{"formula": "bare Cu(111) versus amorphous HfO2 with 6.7 OH per nm²", "case": "initial uptake of MoO2Cl2 after the inhibitor butylphosphonic acid (100 Pa; a full layer wherever it stays), precursor at 10 Pa", "xc": "transition-state theory on r2SCAN+rVV10 (no better than guessing on published processes)", "remark": "this method missed its lab check on sticking probabilities; first steps on ideal surfaces, not a film's selectivity; one patch of a glass that a learned potential made; the limits are for a further step that takes 1 s or no time; this approach missed its lab check on selectivity; uptake on Cu(111) is rough; uptake on HfO2 is rough", "lower bound on log10 of the ratio of uptake rates, Cu(111) to HfO2, at 250 °C": -9.4, "lower bound on log10 of the ratio of uptake rates, Cu(111) to HfO2, at 400 °C": -10.0, "lower bound on log10 of the ratio of uptake rates, Cu(111) to HfO2, at 550 °C": -10.4, "upper estimate of log10 of the uptake rate on Cu(111) relative to HfO2 at 250 °C": -6.4, "upper estimate of log10 of the uptake rate on Cu(111) relative to HfO2 at 400 °C": -4.7, "upper estimate of log10 of the uptake rate on Cu(111) relative to HfO2 at 550 °C": -3.7}